Relaxed structures from a DFT study of Rh(CH2CHCH2)3 adsorbed on Rh(211) precovered with 7.9 O per nm²

They can include metastable forms and reference structures, such as a clean host or a free molecule. Learned potentials proposed many of the starting structures, and made any amorphous part.

A slab (C9H15O14Rh121), relaxed in rev-vdW-DF2 with the first 60 atoms held:
159
Lattice="13.4753 0 0 -2.6951 13.2031 0 0 0 27.5" pbc="T T F"
Rh 6.738 0 6
Rh -0.27 1.32 6
Rh 6.199 2.641 6
Rh -0.808 3.961 6
Rh 5.66 5.281 6
Rh -1.347 6.601 6
Rh 5.121 7.922 6
Rh -1.887 9.242 6
Rh 4.582 10.562 6
Rh -2.426 11.883 6
Rh 2.156 0.44 6.778
Rh 8.624 1.76 6.778
Rh 1.617 3.081 6.778
Rh 8.085 4.401 6.778
Rh 1.078 5.721 6.778
Rh 7.546 7.042 6.778
Rh 0.539 8.362 6.778
Rh 7.007 9.682 6.778
Rh 0 11.002 6.778
Rh 6.468 12.323 6.778
Rh 11.05 0.88 7.556
Rh 4.043 2.2 7.556
Rh 10.511 3.521 7.556
Rh 3.504 4.841 7.556
Rh 9.972 6.161 7.556
Rh 2.965 7.482 7.556
Rh 9.433 8.802 7.556
Rh 2.426 10.122 7.556
Rh 8.894 11.443 7.556
Rh 1.887 12.763 7.556
Rh 0 0 8.334
Rh 6.468 1.32 8.334
Rh -0.539 2.641 8.334
Rh 5.929 3.961 8.334
Rh -1.078 5.281 8.334
Rh 5.39 6.601 8.334
Rh -1.617 7.922 8.334
Rh 4.851 9.242 8.334
Rh -2.156 10.562 8.334
Rh 4.312 11.883 8.334
Rh 8.894 0.44 9.112
Rh 1.887 1.76 9.112
Rh 8.355 3.081 9.112
Rh 1.347 4.401 9.112
Rh 7.816 5.721 9.112
Rh 0.808 7.042 9.112
Rh 7.277 8.362 9.112
Rh 0.27 9.682 9.112
Rh 6.738 11.002 9.112
Rh -0.269 12.323 9.112
Rh 4.312 0.88 9.89
Rh 10.78 2.2 9.89
Rh 3.773 3.521 9.89
Rh 10.241 4.841 9.89
Rh 3.234 6.161 9.89
Rh 9.702 7.482 9.89
Rh 2.695 8.802 9.89
Rh 9.163 10.122 9.89
Rh 2.156 11.443 9.89
Rh 8.624 12.763 9.89
Rh 12.657 3.947 10.65
Rh 12.118 6.583 10.627
Rh 5.103 7.939 10.64
Rh 11.588 9.23 10.623
Rh 4.577 10.578 10.648
Rh 11.042 11.87 10.632
Rh 6.716 0.025 10.67
Rh 13.198 1.293 10.671
Rh 6.185 2.662 10.658
Rh 5.644 5.319 10.666
Rh 1.603 3.068 11.401
Rh 8.086 4.419 11.393
Rh 1.063 5.698 11.417
Rh 0.547 8.345 11.385
Rh 7.016 9.695 11.37
Rh -0.003 10.979 11.406
Rh 6.46 12.333 11.398
Rh 2.13 0.439 11.464
Rh 8.552 1.762 11.5
Rh 7.512 7.051 11.484
Rh 11.022 0.884 12.154
Rh 4.002 2.208 12.192
Rh 10.496 3.528 12.173
Rh 3.485 4.83 12.161
Rh 9.981 6.163 12.178
Rh 2.947 7.484 12.19
Rh 9.459 8.811 12.18
Rh 2.431 10.108 12.171
Rh 1.885 12.752 12.157
Rh 8.858 11.403 12.258
Rh -2.108 10.481 12.926
Rh 12.852 2.591 13.011
Rh 5.861 4.076 12.991
Rh 12.373 5.268 12.979
Rh -1.577 7.885 12.98
Rh 4.846 9.336 12.984
Rh 4.231 11.937 13.006
Rh -2.65 13.087 13.021
Rh 6.361 1.427 13.148
Rh 5.359 6.731 13.085
Rh 0.77 6.965 13.71
Rh 0.276 9.537 13.722
Rh -0.279 12.204 13.711
Rh 8.297 3.177 13.828
Rh 1.268 4.356 13.777
Rh 7.36 8.47 13.785
Rh 6.756 11.111 13.849
Rh 8.807 0.534 13.878
Rh 1.834 1.656 13.881
Rh 7.838 5.907 13.884
Rh 2.122 11.286 14.443
Rh 10.752 2.246 14.52
Rh 3.2 6.054 14.53
Rh 9.946 7.617 14.521
Rh 2.699 8.703 14.508
Rh 8.605 12.872 14.533
O 6.903 4.352 14.632
Rh 10.415 4.952 14.647
Rh 4.302 0.595 14.716
O 0.384 2.766 14.669
Rh 3.89 3.422 14.674
O 5.94 9.523 14.651
O 5.231 12.174 14.672
O 5.501 2.1 14.842
O 4.464 7.402 14.842
O 10.429 12.299 14.826
Rh 9.63 10.411 14.909
O 8.598 8.815 15.339
O 9.469 3.4 15.448
O 2.442 4.55 15.416
O 0.669 12.22 15.445
O 10.006 0.679 15.529
O 2.941 1.824 15.535
O 9.065 6.145 15.494
Rh -0.994 7.947 15.659
H -0.78 4.363 15.881
C 11.774 4.823 16.256
H 0.326 10.163 16.302
C 2.974 9.705 16.413
H 2.75 10.778 16.541
C 1.93 8.749 16.55
H -1.772 10.943 16.616
H 0.652 6.078 16.708
C 0.5 9.14 16.672
H 4.004 9.441 16.671
C 10.869 10.248 16.767
H 11.191 4.134 16.888
C 11.979 6.097 16.919
H 2.208 7.778 16.974
C 9.597 10.819 17.012
C -0.202 6.629 17.118
C 11.197 8.86 17.114
H 9.517 11.898 17.165
H 10.289 8.258 17.261
H 8.801 10.207 17.443
H 11.17 6.423 17.578
H 0.207 9.109 17.732
H -1.659 8.818 18.023
H 0.001 7.154 18.054

A slab (C9H15O14Rh121), relaxed in rev-vdW-DF2 with the first 60 atoms held:
159
Lattice="13.4753 0 0 -2.6951 13.2031 0 0 0 27.5" pbc="T T F"
Rh 6.738 0 6
Rh -0.27 1.32 6
Rh 6.199 2.641 6
Rh -0.808 3.961 6
Rh 5.66 5.281 6
Rh -1.347 6.601 6
Rh 5.121 7.922 6
Rh -1.887 9.242 6
Rh 4.582 10.562 6
Rh -2.426 11.883 6
Rh 2.156 0.44 6.778
Rh 8.624 1.76 6.778
Rh 1.617 3.081 6.778
Rh 8.085 4.401 6.778
Rh 1.078 5.721 6.778
Rh 7.546 7.042 6.778
Rh 0.539 8.362 6.778
Rh 7.007 9.682 6.778
Rh 0 11.002 6.778
Rh 6.468 12.323 6.778
Rh 11.05 0.88 7.556
Rh 4.043 2.2 7.556
Rh 10.511 3.521 7.556
Rh 3.504 4.841 7.556
Rh 9.972 6.161 7.556
Rh 2.965 7.482 7.556
Rh 9.433 8.802 7.556
Rh 2.426 10.122 7.556
Rh 8.894 11.443 7.556
Rh 1.887 12.763 7.556
Rh 0 0 8.334
Rh 6.468 1.32 8.334
Rh -0.539 2.641 8.334
Rh 5.929 3.961 8.334
Rh -1.078 5.281 8.334
Rh 5.39 6.601 8.334
Rh -1.617 7.922 8.334
Rh 4.851 9.242 8.334
Rh -2.156 10.562 8.334
Rh 4.312 11.883 8.334
Rh 8.894 0.44 9.112
Rh 1.887 1.76 9.112
Rh 8.355 3.081 9.112
Rh 1.347 4.401 9.112
Rh 7.816 5.721 9.112
Rh 0.808 7.042 9.112
Rh 7.277 8.362 9.112
Rh 0.27 9.682 9.112
Rh 6.738 11.002 9.112
Rh -0.269 12.323 9.112
Rh 4.312 0.88 9.89
Rh 10.78 2.2 9.89
Rh 3.773 3.521 9.89
Rh 10.241 4.841 9.89
Rh 3.234 6.161 9.89
Rh 9.702 7.482 9.89
Rh 2.695 8.802 9.89
Rh 9.163 10.122 9.89
Rh 2.156 11.443 9.89
Rh 8.624 12.763 9.89
Rh 6.179 2.645 10.627
Rh -0.807 3.958 10.641
Rh 12.125 6.6 10.628
Rh 11.583 9.235 10.641
Rh 6.724 0.004 10.671
Rh -0.27 1.32 10.654
Rh 5.655 5.282 10.671
Rh 5.111 7.922 10.663
Rh 4.575 10.561 10.658
Rh 11.034 11.877 10.652
Rh 2.145 0.445 11.399
Rh 8.591 1.77 11.415
Rh 1.609 3.084 11.434
Rh 8.075 4.413 11.428
Rh 1.069 5.723 11.414
Rh 7.553 7.051 11.395
Rh 0.541 8.352 11.425
Rh 7.01 9.681 11.407
Rh -0.018 10.988 11.423
Rh 6.457 12.318 11.37
Rh 11.035 0.871 12.176
Rh 3.987 2.2 12.225
Rh 10.5 3.521 12.182
Rh 3.508 4.83 12.188
Rh 9.975 6.169 12.175
Rh 2.976 7.501 12.215
Rh 9.419 8.81 12.217
Rh 2.432 10.132 12.192
Rh 8.864 11.424 12.242
Rh 1.867 12.765 12.172
Rh 12.353 5.299 12.949
Rh 6.408 1.33 13.034
Rh 12.861 2.648 13.007
Rh 5.909 3.948 13.037
Rh 5.35 6.584 13.001
Rh 11.856 7.909 13.004
Rh 4.809 9.243 13.048
Rh -2.142 10.516 12.971
Rh 4.25 11.904 13.036
Rh 10.746 13.158 13.009
Rh 8.871 0.432 13.682
Rh 0.234 9.663 13.746
Rh -0.295 12.265 13.729
Rh 8.371 3.076 13.808
Rh 1.292 4.414 13.826
Rh 7.824 5.725 13.801
Rh 0.734 7.037 13.782
Rh 6.757 11.079 13.895
Rh 1.8 1.753 14.005
Rh 7.294 8.401 13.975
Rh 10.744 2.181 14.526
O 6.53 2.712 14.486
Rh 3.179 6.25 14.534
Rh 2.596 8.814 14.495
Rh 2.09 11.384 14.497
Rh 8.655 12.808 14.517
Rh 4.309 0.789 14.575
Rh 10.37 4.859 14.586
Rh 9.906 7.525 14.559
Rh 9.35 10.277 14.644
O 1.003 0.028 14.702
O 0.331 2.927 14.7
Rh 3.801 3.566 14.677
O 6.369 6.751 14.666
O 5.837 9.521 14.694
O 5.293 12.215 14.707
O 1.325 5.843 15.254
O 9.011 5.995 15.432
O 9.455 3.307 15.492
O 8.611 8.689 15.494
O 3.111 2.005 15.557
O 4.227 5.114 15.624
Rh -1.097 8.259 15.696
O 11.353 0.932 15.831
O 2.226 12.674 15.833
H -0.789 4.777 15.932
H -2.015 11.357 16.097
C 11.674 5.078 16.223
H 0.5 10.316 16.414
C 10.7 10.628 16.395
C 3.088 9.391 16.512
C 1.879 8.656 16.558
H 4.036 8.886 16.726
C 0.534 9.259 16.734
H 3.095 10.473 16.679
C 9.4 11.129 16.651
C 11.603 6.402 16.844
H 1.966 7.6 16.834
H 9.271 12.209 16.751
H 11.205 4.327 16.881
C 11.179 9.376 16.999
H 8.689 10.52 17.217
H 0.238 6.517 17.252
H 10.629 6.679 17.259
H 10.347 8.746 17.345
C -0.723 7.022 17.38
H 0.259 9.22 17.799
H -1.641 9.623 17.849
H -0.835 7.596 18.303

A slab (C9H15O14Rh121), relaxed in rev-vdW-DF2 with the first 60 atoms held:
159
Lattice="13.4753 0 0 -2.6951 13.2031 0 0 0 27.5" pbc="T T F"
Rh 6.738 0 6
Rh -0.27 1.32 6
Rh 6.199 2.641 6
Rh -0.808 3.961 6
Rh 5.66 5.281 6
Rh -1.347 6.601 6
Rh 5.121 7.922 6
Rh -1.887 9.242 6
Rh 4.582 10.562 6
Rh -2.426 11.883 6
Rh 2.156 0.44 6.778
Rh 8.624 1.76 6.778
Rh 1.617 3.081 6.778
Rh 8.085 4.401 6.778
Rh 1.078 5.721 6.778
Rh 7.546 7.042 6.778
Rh 0.539 8.362 6.778
Rh 7.007 9.682 6.778
Rh 0 11.002 6.778
Rh 6.468 12.323 6.778
Rh 11.05 0.88 7.556
Rh 4.043 2.2 7.556
Rh 10.511 3.521 7.556
Rh 3.504 4.841 7.556
Rh 9.972 6.161 7.556
Rh 2.965 7.482 7.556
Rh 9.433 8.802 7.556
Rh 2.426 10.122 7.556
Rh 8.894 11.443 7.556
Rh 1.887 12.763 7.556
Rh 0 0 8.334
Rh 6.468 1.32 8.334
Rh -0.539 2.641 8.334
Rh 5.929 3.961 8.334
Rh -1.078 5.281 8.334
Rh 5.39 6.601 8.334
Rh -1.617 7.922 8.334
Rh 4.851 9.242 8.334
Rh -2.156 10.562 8.334
Rh 4.312 11.883 8.334
Rh 8.894 0.44 9.112
Rh 1.887 1.76 9.112
Rh 8.355 3.081 9.112
Rh 1.347 4.401 9.112
Rh 7.816 5.721 9.112
Rh 0.808 7.042 9.112
Rh 7.277 8.362 9.112
Rh 0.27 9.682 9.112
Rh 6.738 11.002 9.112
Rh -0.269 12.323 9.112
Rh 4.312 0.88 9.89
Rh 10.78 2.2 9.89
Rh 3.773 3.521 9.89
Rh 10.241 4.841 9.89
Rh 3.234 6.161 9.89
Rh 9.702 7.482 9.89
Rh 2.695 8.802 9.89
Rh 9.163 10.122 9.89
Rh 2.156 11.443 9.89
Rh 8.624 12.763 9.89
Rh 12.118 6.589 10.624
Rh 5.101 7.927 10.644
Rh 11.588 9.234 10.623
Rh 4.579 10.568 10.643
Rh 11.044 11.87 10.621
Rh 6.726 0.008 10.652
Rh 13.193 1.3 10.673
Rh 6.195 2.659 10.671
Rh 12.655 3.949 10.65
Rh 5.637 5.305 10.672
Rh 2.138 0.426 11.418
Rh 8.595 1.762 11.418
Rh 1.61 3.076 11.386
Rh 8.072 4.41 11.419
Rh 1.064 5.7 11.423
Rh 0.542 8.355 11.388
Rh 7.013 9.686 11.366
Rh -0.003 10.989 11.415
Rh 6.46 12.329 11.406
Rh 7.509 7.046 11.487
Rh 11.008 0.886 12.163
Rh 4.023 2.207 12.23
Rh 10.49 3.523 12.193
Rh 3.479 4.829 12.174
Rh 9.975 6.163 12.176
Rh 2.936 7.495 12.199
Rh 9.46 8.819 12.182
Rh 2.419 10.125 12.178
Rh 8.86 11.404 12.241
Rh 1.882 12.777 12.17
Rh -2.11 10.496 12.921
Rh 6.389 1.342 13.027
Rh 12.858 2.601 13.029
Rh 5.842 4.037 13.023
Rh 12.361 5.285 12.96
Rh -1.584 7.902 12.982
Rh 4.844 9.303 12.974
Rh 4.22 11.892 13
Rh -2.654 13.096 12.989
Rh 5.333 6.707 13.109
Rh 1.823 1.711 13.72
Rh 0.745 6.997 13.708
Rh 0.269 9.589 13.722
Rh -0.279 12.284 13.721
Rh 1.224 4.38 13.818
Rh 7.375 8.442 13.784
Rh 6.799 11.074 13.841
Rh 7.819 5.878 13.865
Rh 8.835 0.479 13.968
Rh 8.269 3.189 14.032
Rh 10.793 2.242 14.542
Rh 3.13 6.094 14.543
Rh 9.937 7.6 14.516
Rh 2.678 8.751 14.501
Rh 2.111 11.394 14.462
Rh 8.652 12.861 14.508
Rh 4.258 0.831 14.646
Rh 10.417 4.954 14.632
O 5.953 9.491 14.632
O 5.258 12.061 14.647
O 7.333 1.579 14.702
O 0.437 2.709 14.692
Rh 3.715 3.491 14.673
O 6.819 4.387 14.671
O 10.484 12.287 14.814
O 4.446 7.399 14.854
Rh 9.654 10.403 14.91
O 8.611 8.812 15.343
O 0.734 12.434 15.447
O 9.58 3.408 15.54
O 2.332 4.629 15.502
O 9.048 6.131 15.485
O 10.131 0.662 15.584
O 4.772 2.312 15.661
Rh -1.027 8.08 15.665
H -0.713 4.502 15.815
C 11.825 4.912 16.21
H 0.312 10.292 16.29
C 2.958 9.826 16.359
C 1.914 8.876 16.543
H 2.736 10.905 16.478
H 3.992 9.576 16.615
H 0.655 6.235 16.709
C 0.486 9.27 16.666
H -1.811 11.013 16.679
C 10.838 10.305 16.813
H 11.298 4.193 16.855
C 11.979 6.19 16.88
H 2.197 7.92 16.998
C 9.549 10.855 17.005
C -0.22 6.758 17.109
H 9.445 11.934 17.141
C 11.181 8.926 17.165
H 10.283 8.309 17.303
H 8.749 10.235 17.416
H 11.152 6.48 17.532
H 0.192 9.241 17.726
H -0.049 7.274 18.057
H -1.665 8.881 18.067

A slab (C9H15O14Rh121), relaxed in rev-vdW-DF2 with the first 60 atoms held:
159
Lattice="13.4753 0 0 -2.6951 13.2031 0 0 0 27.5" pbc="T T F"
Rh 6.738 0 6
Rh -0.27 1.32 6
Rh 6.199 2.641 6
Rh -0.808 3.961 6
Rh 5.66 5.281 6
Rh -1.347 6.601 6
Rh 5.121 7.922 6
Rh -1.887 9.242 6
Rh 4.582 10.562 6
Rh -2.426 11.883 6
Rh 2.156 0.44 6.778
Rh 8.624 1.76 6.778
Rh 1.617 3.081 6.778
Rh 8.085 4.401 6.778
Rh 1.078 5.721 6.778
Rh 7.546 7.042 6.778
Rh 0.539 8.362 6.778
Rh 7.007 9.682 6.778
Rh 0 11.002 6.778
Rh 6.468 12.323 6.778
Rh 11.05 0.88 7.556
Rh 4.043 2.2 7.556
Rh 10.511 3.521 7.556
Rh 3.504 4.841 7.556
Rh 9.972 6.161 7.556
Rh 2.965 7.482 7.556
Rh 9.433 8.802 7.556
Rh 2.426 10.122 7.556
Rh 8.894 11.443 7.556
Rh 1.887 12.763 7.556
Rh 0 0 8.334
Rh 6.468 1.32 8.334
Rh -0.539 2.641 8.334
Rh 5.929 3.961 8.334
Rh -1.078 5.281 8.334
Rh 5.39 6.601 8.334
Rh -1.617 7.922 8.334
Rh 4.851 9.242 8.334
Rh -2.156 10.562 8.334
Rh 4.312 11.883 8.334
Rh 8.894 0.44 9.112
Rh 1.887 1.76 9.112
Rh 8.355 3.081 9.112
Rh 1.347 4.401 9.112
Rh 7.816 5.721 9.112
Rh 0.808 7.042 9.112
Rh 7.277 8.362 9.112
Rh 0.27 9.682 9.112
Rh 6.738 11.002 9.112
Rh -0.269 12.323 9.112
Rh 4.312 0.88 9.89
Rh 10.78 2.2 9.89
Rh 3.773 3.521 9.89
Rh 10.241 4.841 9.89
Rh 3.234 6.161 9.89
Rh 9.702 7.482 9.89
Rh 2.695 8.802 9.89
Rh 9.163 10.122 9.89
Rh 2.156 11.443 9.89
Rh 8.624 12.763 9.89
Rh -0.273 1.343 10.633
Rh 6.202 2.629 10.642
Rh 12.654 3.963 10.642
Rh 5.651 5.27 10.639
Rh 11.038 11.894 10.64
Rh 12.106 6.617 10.654
Rh 5.107 7.9 10.681
Rh 11.561 9.263 10.683
Rh 4.57 10.54 10.667
Rh 4.053 13.192 10.651
Rh 2.163 0.449 11.396
Rh 8.629 1.745 11.397
Rh 1.619 3.081 11.392
Rh 8.096 4.404 11.393
Rh 1.042 5.731 11.392
Rh 7.514 7.031 11.436
Rh 0.522 8.365 11.405
Rh 6.992 9.651 11.433
Rh 6.467 12.304 11.424
Rh -0.045 11.013 11.457
Rh 11.06 0.884 12.188
Rh 4.039 2.208 12.19
Rh 10.494 3.511 12.198
Rh 3.457 4.827 12.194
Rh 9.991 6.142 12.213
Rh 2.923 7.476 12.196
Rh 9.431 8.768 12.176
Rh 2.394 10.138 12.157
Rh 8.87 11.443 12.175
Rh 1.891 12.776 12.172
Rh 0.014 0.105 12.928
Rh 5.962 3.904 12.945
Rh 6.437 1.26 13.043
Rh 12.904 2.691 13.021
Rh 12.374 5.358 13.02
Rh 4.895 9.149 13.003
Rh 4.23 11.82 13.041
Rh 5.342 6.481 13.068
Rh 11.806 7.96 13.059
Rh 11.269 10.623 13.093
Rh 1.277 4.489 13.674
Rh 0.733 7.071 13.711
Rh 0.183 9.674 13.73
Rh 8.414 3.045 13.773
Rh 7.909 5.708 13.79
Rh 6.707 10.946 13.774
Rh -0.285 12.367 13.831
Rh 7.261 8.238 13.854
Rh 8.893 0.334 13.971
Rh 1.943 1.949 14.119
Rh 10.847 2.194 14.493
Rh 2.643 8.854 14.538
Rh 2.087 11.464 14.521
O 1.004 0.279 14.615
Rh 4.387 0.964 14.553
Rh 4.009 3.776 14.609
O 7.011 4.167 14.627
Rh 10.363 4.773 14.571
Rh 9.768 7.469 14.629
Rh 9.046 10.036 14.552
Rh 8.957 12.71 14.643
O 7.497 1.534 14.69
O 0.396 3.051 14.712
Rh 2.928 6.251 14.673
O 5.274 11.93 14.698
O 4.788 5.59 14.83
O 4.492 8.796 14.848
O 10.403 11.351 14.816
O 7.252 9.691 15.232
O 7.91 7.001 15.299
O 10.293 0.592 15.449
O 1.226 9.824 15.428
Rh -1.2 6.597 15.523
O 0.908 12.644 15.513
O 3.294 2.288 15.577
H -1.475 9.408 15.648
C 11.676 8.609 16.326
C 9.976 3.548 16.424
H 0.088 4.514 16.372
H 9.021 3.019 16.454
C 1.895 5.622 16.503
C 10.235 8.504 16.459
H 9.738 9.495 16.53
C 0.41 5.538 16.602
H 2.367 4.644 16.684
C 9.978 4.948 16.68
H 10.842 2.98 16.799
H 9.014 5.463 16.767
C 2.705 6.749 16.756
H 2.245 7.721 16.947
H 0.223 8.451 16.973
C -0.771 8.019 17.093
C 11.176 5.595 17.174
H 3.715 6.622 17.157
H 9.824 7.86 17.245
H 11.894 4.879 17.581
H 0.17 5.767 17.651
H 10.976 6.408 17.877
H -0.972 7.579 18.071

A slab (C9H15O14Rh121), relaxed in rev-vdW-DF2 with the first 60 atoms held:
159
Lattice="13.4753 0 0 -2.6951 13.2031 0 0 0 27.5" pbc="T T F"
Rh 6.738 0 6
Rh -0.27 1.32 6
Rh 6.199 2.641 6
Rh -0.808 3.961 6
Rh 5.66 5.281 6
Rh -1.347 6.601 6
Rh 5.121 7.922 6
Rh -1.887 9.242 6
Rh 4.582 10.562 6
Rh -2.426 11.883 6
Rh 2.156 0.44 6.778
Rh 8.624 1.76 6.778
Rh 1.617 3.081 6.778
Rh 8.085 4.401 6.778
Rh 1.078 5.721 6.778
Rh 7.546 7.042 6.778
Rh 0.539 8.362 6.778
Rh 7.007 9.682 6.778
Rh 0 11.002 6.778
Rh 6.468 12.323 6.778
Rh 11.05 0.88 7.556
Rh 4.043 2.2 7.556
Rh 10.511 3.521 7.556
Rh 3.504 4.841 7.556
Rh 9.972 6.161 7.556
Rh 2.965 7.482 7.556
Rh 9.433 8.802 7.556
Rh 2.426 10.122 7.556
Rh 8.894 11.443 7.556
Rh 1.887 12.763 7.556
Rh 0 0 8.334
Rh 6.468 1.32 8.334
Rh -0.539 2.641 8.334
Rh 5.929 3.961 8.334
Rh -1.078 5.281 8.334
Rh 5.39 6.601 8.334
Rh -1.617 7.922 8.334
Rh 4.851 9.242 8.334
Rh -2.156 10.562 8.334
Rh 4.312 11.883 8.334
Rh 8.894 0.44 9.112
Rh 1.887 1.76 9.112
Rh 8.355 3.081 9.112
Rh 1.347 4.401 9.112
Rh 7.816 5.721 9.112
Rh 0.808 7.042 9.112
Rh 7.277 8.362 9.112
Rh 0.27 9.682 9.112
Rh 6.738 11.002 9.112
Rh -0.269 12.323 9.112
Rh 4.312 0.88 9.89
Rh 10.78 2.2 9.89
Rh 3.773 3.521 9.89
Rh 10.241 4.841 9.89
Rh 3.234 6.161 9.89
Rh 9.702 7.482 9.89
Rh 2.695 8.802 9.89
Rh 9.163 10.122 9.89
Rh 2.156 11.443 9.89
Rh 8.624 12.763 9.89
Rh 6.19 2.629 10.64
Rh 12.656 3.969 10.619
Rh 5.646 5.258 10.635
Rh 12.108 6.626 10.636
Rh 5.11 7.913 10.613
Rh 11.033 11.901 10.649
Rh 4.042 13.193 10.646
Rh 13.19 1.352 10.662
Rh 11.561 9.265 10.68
Rh 4.558 10.54 10.68
Rh 2.158 0.456 11.382
Rh 8.619 1.74 11.444
Rh 8.089 4.383 11.358
Rh 1.068 5.741 11.395
Rh 7.526 7.024 11.401
Rh 0.522 8.377 11.39
Rh 6.968 9.661 11.425
Rh 6.455 12.31 11.388
Rh 1.592 3.081 11.469
Rh -0.043 10.995 11.456
Rh 11.049 0.866 12.161
Rh 4.064 2.195 12.185
Rh 10.486 3.526 12.205
Rh 3.508 4.841 12.164
Rh 9.969 6.144 12.2
Rh 2.939 7.465 12.218
Rh 9.435 8.772 12.171
Rh 2.388 10.141 12.18
Rh 8.857 11.428 12.192
Rh 1.897 12.775 12.218
Rh -1.052 5.336 12.897
Rh 5.391 6.552 12.896
Rh 13.443 0.11 12.986
Rh 6.481 1.306 12.96
Rh 4.855 9.137 13.033
Rh 4.263 11.819 13.037
Rh -0.538 2.755 13.068
Rh 5.913 3.918 13.092
Rh 11.77 7.928 13.065
Rh 11.24 10.643 13.084
Rh 1.328 4.541 13.734
Rh 7.791 5.654 13.665
Rh 0.807 7.087 13.729
Rh 7.273 8.27 13.706
Rh 6.735 10.914 13.738
Rh -0.3 12.365 13.731
Rh 8.862 0.394 13.832
Rh 8.385 3.03 13.756
Rh 1.889 1.856 13.872
Rh 0.153 9.762 13.851
Rh 3.771 3.648 14.492
O 1.046 0.26 14.646
Rh 4.405 1.004 14.631
Rh 10.781 2.051 14.556
Rh 9.624 7.256 14.626
Rh 2.638 8.935 14.589
Rh 9.079 9.885 14.646
Rh 8.79 12.559 14.62
O 7.076 4.14 14.729
Rh 10.774 4.729 14.71
O -0.602 8.069 14.688
Rh 2.091 11.556 14.682
O 5.364 11.936 14.668
Rh 3.602 6.431 14.794
O 4.431 8.268 14.835
O 12.169 3.327 14.918
O 10.331 11.306 14.857
O 2.45 4.927 15.319
O 10.116 0.467 15.444
O 3.089 2.097 15.523
O 8.177 8.391 15.494
O 1.298 9.977 15.5
O 2.878 13.035 15.526
O 10.301 6.044 15.913
H 5.962 6.649 15.914
H 5.275 4.94 16.08
C 5.136 6.028 16.274
H 6.192 2.746 16.415
H 8.379 3.558 17.21
C 6.365 2.833 17.494
C 4.586 6.386 17.562
H 7.75 7.19 17.775
C 7.602 3.344 17.947
H 3.34 4.646 17.896
H 4.746 7.412 17.905
H 4.287 2.513 17.968
Rh 6.032 4.881 18.24
C 5.272 2.759 18.37
C 3.886 5.467 18.362
H 8.612 5.729 18.501
C 7.72 6.355 18.48
H 7.955 3.108 18.954
H 3.513 5.79 19.336
H 5.42 2.562 19.434
C 6.813 6.372 19.554
H 6.154 7.229 19.707
C 6.584 5.155 20.278
H 7.425 4.496 20.507
H 5.771 5.129 21.007
